When trigonal Ge2As2Te5 (#164) (-2.4% biaxial strain in the (0001) plane) is calculated with rev-vdW-DF2, the a is 4.053 Å, the length of lattice vector c is 17.11 Å, the calculated density is 6.366 g/cc, the mean nearest-neighbour distance is 2.888 Å, the distance from tellurium to the closest atom in its first coordination shell is 2.830 Å and the largest Te–ligand distance in the first coordination shell is 3.008 Å. Measurements on unstrained Ge2As2Te5 (trigonal, P-3m1) find a = 4.084, c = 17.01 Å and a density of 6.3 g/cm³ (X-ray density).